First-principles data

## the reaction SiHOCH(CH2N(CH3)2)(CH3)* → dmap* + SiH* on Ni(111), dmap: 1-dimethylamino-2-propoxide
harmonic transition-state theory on r²SCAN+rVV10//rev-vdW-DF2 results
remark: the same calculation in rev-vdW-DF2 missed its lab check on barriers
decadic logarithm of the forward rate coefficient in s⁻¹ at 200 °C: 3.8
decadic logarithm of the forward rate coefficient in s⁻¹ at 300 °C: 5.4
decadic logarithm of the forward rate coefficient in s⁻¹ at 400 °C: 6.6
common logarithm of the rate constant of the back reaction in s⁻¹ per site, at 300 °C and unit coverages: 5.5

## Zr-Al compound Zr4Al3 (P6/mmm), vacancy on the Zr sublattice (VZr), Zr site, Wyckoff position 2d
PBEsol + defect scattering theory results
remark: not checked against measurements
orientationally averaged specific residual resistivity (dilute limit): 40.4 μΩ cm per at.%

## Sr-Ag compound Sr3Ag2 (R-3), r2SCAN-optimized geometry
HSE06 + Boltzmann transport with a constant mean free path results
remark: the same calculation in r2SCAN missed its lab check
ordinary RH at 295 K (H ∥ a, low-field limit, negative if electron-like): -1.60 ×10⁻¹⁰ m³/C
normal Hall coefficient at 295 K in a weak magnetic field parallel to c (negative for n-type conduction): -1.65 ×10⁻¹⁰ m³/C
ordinary Hall coefficient R0 in the weak-field limit at 295 K, averaged over directions (negative for electron-like carriers): -1.62 ×10⁻¹⁰ m³/C

## isolated slab with 6 metal-atom layers built from bulk ferroelectric Pca21 Hf0.5Zr0.5O2 in the (100) orientation, polar axis c, Hf and Zr in alternate planes, 1×2 cell, bare, doped with 2 Gd for Hf and 1 O vacancy per 51 Å² cell, dopants in the middle layers
PBEsol on r²SCAN+rVV10 geometries results
remark: not checked against measurements; the doped film is only metastable; its sign can depend on which middle layer the dopants took
change with doping in E_vac(high) − E_vac(low), with high and low denoting the faces as ranked before doping: -0.40 eV

## amorphous indium gallium oxide with an atomic In:Ga ratio of 1:1, O atom (bonded to 1 In and 2 Ga at 1.84 to 2.16 Å), no defects, quench #4
r2SCAN results
remark: such values missed their lab check; a learned potential made the glass
¹⁷O QCC (C_Q): 3.96 MHz
electric field gradient asymmetry parameter: 0.67

## reaction Co(CH2CHCH2)(CO)3* → Co(CH2CHCH2)(CO)2* + CO* on Co/Si-terminated CoSi(100) precovered with 3.8 CO per nm², supercell area of 1.56 nm²
rev-vdW-DF2 results
remark: this method missed its lab check on clean surfaces' barriers; the barrier may be too high, as the path starts above the reactants' lowest state; an earlier saddle may be higher
transition-state energy relative to the adsorbed reactant: 0.57 eV
apparent activation energy relative to the gas-phase reactant: -1.63 eV

## alpha-quartz silicon dioxide (P3221), Au substituting for Si (AuSi), overall spin moment 2 μB when the defect charge is +1, 1 μB when it is 0
HSE06 results
remark: such barriers missed their lab check, and real ones can be far lower
Eb,p (classical, CC diagram, q = 0 before capture): 0.00 eV
Marcus barrier for valence-band hole capture by the 0 charge state: 0.00 eV

## clean tungsten (110) surface, reaction HfCp(NMe2)3 → C11H22HfN3* + H* (by C-H scission; HfCp(NMe2)3 = (cyclopentadienyl)tris(dimethylamido)hafnium) at a full inhibitor layer of thiophene (bound by thiophene → C4H4S*; 2.7 per nm²), surface cell area 1.48 nm²
rev-vdW-DF2//r²SCAN+rVV10 results
remark: not checked against measurements
ΔETS (vs. separated reactants): 0.28 eV
Ea from the adsorbed state: 1.14 eV
ΔETS = ETS(with inhibitor) − ETS(without inhibitor), best site on each surface: 2.95 eV

## bare Mo(110), reaction AlMe3 → C3H8Al* + H* (by C-H scission; AlMe3 = trimethylaluminium), 1.12 nm² cell
r²SCAN+rVV10 results
remark: this method missed its lab check on barriers; a lower path may exist; a lower, reacted state exists
Ea from the adsorbed state: 0.53 eV

## dihafnium silicide (Hf2Si) (I4/mcm), Si self-interstitial (Si_i)
r2SCAN results
remark: this method missed its lab check on diffusion in compounds; a lower path may exist
migration barrier in the basal plane: 1.59 eV
Ea for diffusion in the a–b plane, formation energy included, stoichiometric material at 300 °C: 6.31 eV
basal-plane migration barrier relative to the lowest metastable state on the path: 1.56 eV

## dimer-reconstructed Si(100)-(2×1) surface with each dimer atom capped by one H, etch step H2O2(g) → H2O (near the surface, with no covalent bond to it) + O (on its neighbour Ge and a further Si), with the surface's Ge-Si parted (the first reaction of H2O2 near the Si-Ge back bond of (*Ge)(*Si)(*SiH)SiH; Ge in place of one of the site's Si neighbours), 1.18 nm² supercell
transition-state theory on rev-vdW-DF2//r²SCAN+rVV10 results
remark: r2SCAN+rVV10 missed its lab check on barriers; another bond may react more easily
log10 r (r in s⁻¹ per free site) from the gas phase at 1 Torr, 25 °C: -3.4
log10 r (r in s⁻¹ per free site) from the gas phase at 1 Torr, 250 °C: -1.0
log10 r (r in s⁻¹ per free site) from the gas phase at 1 Torr, 600 °C: 0.5
log10(k/s⁻¹) from the adsorbed state at 25 °C: 2.9
log10(k/s⁻¹) from the adsorbed state at 250 °C: 6.7

## non-crystalline Si3N4 with 4.3 surface NH2 and 4.3 surface NH per square nanometer, HfCl4 adsorbed on a full inhibitor layer of acetic acid (bound by AcOH + NH2* → C2H3O2* + NH3; 4.3 per nm²), less one molecule per cell,, surface cell area 1.16 nm²
r²SCAN+rVV10 results
remark: one patch of a glass that a learned potential made; the slab has a lower form
closest Cl···H contact, Cl of the molecule to H of the surface: 2.25 Å
closest Hf···N contact, Hf of the molecule to N of the surface: 2.35 Å
minimum Hf(molecule)–O(inhibitor) distance: 2.14 Å
vertical position of the precursor's Hf atom relative to the topmost non-hydrogen atom of the unperturbed layer, positive above: -0.6 Å
total Bader charge of the adsorbed molecule: -0.13 e